DFT results

- Mg2Al3GaS4Se4 [P1]: mBJ (remark: doubtful) hole mass (harmonic mean over directions) 1.918 m_e
- ZrSn2PtSe8 [C2], two-dimensional (2D) nanosheet, 2L: rVV10 hole mass (harmonic mean over directions) 2.209 m_e
- TaMoReS6 [Cm]: rev-vdW-DF2 hole mass (harmonic mean over directions) 0.892 m_e
- NaF3 [R-3m]: vdW-DF2 (remark: doubtful) hole mass (harmonic mean over directions) 5.192 m_e